{"compound": "BaF₆Te", "space_group": "Fdd2", "method": "DFT-r2SCAN", "average net Bader charge per Ba atom [e]": 1.76, "average net Bader charge per Te atom [e]": 2.79, "average net Bader charge per F atom [e]": -0.76}
{"compound": "SbZr", "space_group": "P6₃/mmc", "method": "r²SCAN+rVV10", "average net Bader charge per Zr atom [e]": 1.46, "average net Bader charge per Sb atom [e]": -1.46}
{"compound": "Ga₉La₃Rh₂", "space_group": "Immm", "method": "DFT-r2SCAN", "average net Bader charge per La atom [e]": 1.40, "average net Bader charge per Rh atom [e]": -0.85, "average net Bader charge per Ga atom [e]": -0.28}
{"compound": "Ba₂Pd₅Sn₄", "space_group": "Fmmm", "method": "DFT-r2SCAN", "average net Bader charge per Ba atom [e]": 1.33, "average net Bader charge per Pd atom [e]": -0.71, "average net Bader charge per Sn atom [e]": 0.22}
{"compound": "Ca₂InPt", "space_group": "P4/mmm", "method": "DFT-r2SCAN", "average net Bader charge per Ca atom [e]": 1.34, "average net Bader charge per Pt atom [e]": -1.69, "average net Bader charge per In atom [e]": -0.99}
{"compound": "antifluorite Na2S", "space_group": "Fm-3m", "method": "DFT-r2SCAN", "average net Bader charge per Na atom [e]": 0.83, "average net Bader charge per S atom [e]": -1.66}
{"compound": "CaCl₄F₄Sr₃", "space_group": "P4mm", "method": "DFT-r2SCAN", "average net Bader charge per Sr atom [e]": 1.68, "average net Bader charge per Ca atom [e]": 1.69, "average net Bader charge per Cl atom [e]": -0.82, "average net Bader charge per F atom [e]": -0.86}
{"compound": "Na2LiBi", "space_group": "P63/mmc", "method": "r²SCAN+rVV10", "average net Bader charge per Na atom [e]": 0.78, "average net Bader charge per Li atom [e]": 0.86, "average net Bader charge per Bi atom [e]": -2.41}
{"compound": "Ta5Mo2", "space_group": "P-1", "method": "DFT-r2SCAN", "average net Bader charge per Ta atom [e]": 0.17, "average net Bader charge per Mo atom [e]": -0.42}
{"compound": "C₁₈H₁₂Br₂O₂", "space_group": "P2₁", "method": "r²SCAN+rVV10", "average net Bader charge per C atom [e]": 0.10, "average net Bader charge per H atom [e]": 0.05, "average net Bader charge per O atom [e]": -1.16, "average net Bader charge per Br atom [e]": -0.06}
{"compound": "NaCeTe2", "space_group": "R-3m", "method": "r²SCAN+rVV10", "average net Bader charge per Na atom [e]": 0.86, "average net Bader charge per Ce atom [e]": 1.71, "average net Bader charge per Te atom [e]": -1.28}
{"compound": "Pd₄Si₃Sn", "space_group": "Pm", "method": "DFT-r2SCAN", "average net Bader charge per Pd atom [e]": -0.60, "average net Bader charge per Sn atom [e]": 0.66, "average net Bader charge per Si atom [e]": 0.58}
{"compound": "In₅Zr", "space_group": "P4/mmm", "method": "DFT-r2SCAN", "average net Bader charge per Zr atom [e]": 0.82, "average net Bader charge per In atom [e]": -0.16}
{"compound": "Ag₆Ga₃Sr₂", "space_group": "R3̄c", "method": "DFT-r2SCAN", "average net Bader charge per Sr atom [e]": 1.41, "average net Bader charge per Ag atom [e]": -0.49, "average net Bader charge per Ga atom [e]": 0.04}
{"compound": "MnO₅Se₂", "space_group": "Pbcn", "method": "r²SCAN+U", "average net Bader charge per Mn atom [e]": 1.62, "average net Bader charge per Se atom [e]": 2.09, "average net Bader charge per O atom [e]": -1.16}
{"compound": "Au₅Pd₆Zr", "space_group": "Cmmm", "method": "DFT-r2SCAN", "average net Bader charge per Zr atom [e]": 1.88, "average net Bader charge per Pd atom [e]": -0.12, "average net Bader charge per Au atom [e]": -0.23}